DFT results

With r2SCAN, we obtain for the (110) SrAg₂ surface (Imma, #74) (8.0 Å film) (remark: doubtful: it includes the strain energy of another functional's geometry) a surface formation energy of 0.8 J/m2.
With r2SCAN, we obtain for the (010) surface of Nb2AsP (Imm2) (15.3 Å film) a surface formation energy of 2.6 J/m2.
Calculations on the (010) Ta₃CN₂ surface (Ama2, #40) (9.0 Å film) with PET-OMat-S (machine-learned potential) yield a surface formation energy of 3.0 J/m2.
With PET-MAD-S 1.6 (machine-learned potential), we obtain for the (100) TaNbCN surface (Imm2, #44) (7.5 Å film) a surface formation energy of 3.2 J/m2.
Calculations on the (001) surface of ReCoP (Pnma) (10.1 Å film) with PBE yield a surface formation energy of 2.2 J/m2.
With rSCAN, we obtain for the (112̄0) wurtzite beryllium selenide surface (11.0 Å film) (remark: doubtful: it includes the strain energy of another functional's geometry) a surface formation energy of 0.5 J/m2.
With PET-OMAD-S+D3(BJ) (machine-learned potential), we obtain for the (112̄0) ilmenite cadmium metastannate surface (R3̄, #148) (11.0 Å film) a surface formation energy of 1.5 J/m2.
Calculations on a (101̄0) slab of breithauptite (nickel monoantimonide) (6.9 Å film) with LDA yield a surface formation energy of 1.3 J/m2.
With PBEsol, we obtain for the (010) HfTiNbN₃ surface (Imm2, #44) (6.5 Å film) a surface formation energy of 1.6 J/m2.
With r2SCAN+SOC, we obtain for the (10-10) surface of TiTaN2 (P-3m1) (5.1 Å film) (remark: doubtful: it includes the strain energy of another functional's geometry) a surface formation energy of 2.0 J/m2.
With r2SCAN, we obtain for the (101) gamma-titanium monoaluminide surface (P4/mmm, #123) (4.6 Å film) a surface formation energy of 1.9 J/m2.
Calculations on the (112̄0) ordered Cd₀.₅Zn₀.₅S₀.₅Se₀.₅ surface (P3m1, #156) (4.0 Å film) with PBEsol yield a surface formation energy of 0.3 J/m2.
With PBE, we obtain for the (010) surface of HfTiSi2 (Pmc21) (10.2 Å film) (remark: doubtful: it includes the strain energy of another functional's geometry) a surface formation energy of 2.4 J/m2.
With r2SCAN, we obtain for the (110) disilicon dinitride oxide surface (Cmc2₁, #36) (4.7 Å film) a surface formation energy of 2.0 J/m2.
With BLYP, we obtain for the (11-20) surface of α-Zr (P63/mmc) (4.8 Å film) (remark: doubtful: it includes the strain energy of another functional's geometry) a surface formation energy of 1.2 J/m2. When Zr (α (hcp), P63/mmc) is measured, the mean surface energy is 1.9 J/m².
With PBE, we obtain for the (110) MnSb₄ surface (C2/m, #12) (3.9 Å film) a surface formation energy of 0.5 J/m2.
Calculations on the (010) Ga₃As₂Sb surface (Imm2, #44) (12.5 Å film) with PBE+D3(BJ) (remark: doubtful: it includes the strain energy of another functional's geometry) yield a surface formation energy of 0.8 J/m2.
With PBEsol, we obtain for the (110) ZrTi₂N₂O surface (I4mm, #107) (10.9 Å film) a surface formation energy of 1.2 J/m2.
With PBE, we obtain for the (100) Sc₂AlN₃ surface (Cmc2₁, #36) (10.6 Å film) (remark: doubtful: it includes the strain energy of another functional's geometry) a surface formation energy of 1.5 J/m2.
With LDA, we obtain for the (11-20) surface of AgGaO2 (P3m1) (9.3 Å film) (remark: doubtful: the cells may differ in a second way, such as a distortion that only some of them made, so their differences needn't come from the stated change) a surface formation energy of -0.2 J/m2.
With PBEsol, we obtain for the (001) magnesia surface (Fm3̄m, #225) (12.6 Å film) a surface formation energy of 1.0 J/m2. In the lab, it shows a surface energy of 1.2 J/m² ((001) face, extrapolated to 0 K).
Calculations on the (100) surface of Ni2GeSi (Pmn21) (6.7 Å film) with PBEsol yield a surface formation energy of 1.9 J/m2.
Calculations on the (100) Mo₂CSi surface (Pmn2₁, #31) (6.0 Å film) with r2SCAN yield a surface formation energy of 2.6 J/m2.
Calculations on a (111) slab of cuprite (dicopper oxide) (7.5 Å film) with PET-OMAD-S (machine-learned potential) yield a surface formation energy of 0.9 J/m2.
With PBEsol, we obtain for the (112̄0) distrontium nitride surface (R3̄m, #166) (7.6 Å film) a surface formation energy of 0.6 J/m2.
With PBEsol, we obtain for the (100) HfSnO₄ surface (Cmmm, #65) (10.1 Å film) (remark: doubtful: it includes the strain energy of another functional's geometry) a surface formation energy of 1.1 J/m2.
With LDA, we obtain for the (110) surface of TiMo4 (I4/m) (15.0 Å film) (remark: doubtful: it includes the strain energy of another functional's geometry) a surface formation energy of 3.7 J/m2.
Calculations on the (101̄0) WZ aluminium arsenide surface (14.0 Å film) with PBE+D3(BJ) (remark: doubtful: it includes the strain energy of another functional's geometry) yield a surface formation energy of 0.9 J/m2.
Calculations on the (112̄0) ordered Hg₀.₅Cd₀.₅S₀.₅Te₀.₅ surface (P3m1, #156) (4.4 Å film) with PBEsol yield a surface formation energy of 0.2 J/m2.
Calculations on the (001) B20 cobalt monogermanide surface (P2₁3, #198) (7.0 Å film) with PBE yield a surface formation energy of 1.3 J/m2.
Calculations on the (101) copper(II) oxide surface (P4₂/mmc, #131) (10.2 Å film) with PBEsol (remark: doubtful: it includes the strain energy of another functional's geometry) yield a surface formation energy of 0.8 J/m2.
Calculations on the (11-20) surface of Ga2AlN3 (P3m1) (6.3 Å film) with MACE-MPA-0 (machine-learned potential) yield a surface formation energy of 1.7 J/m2.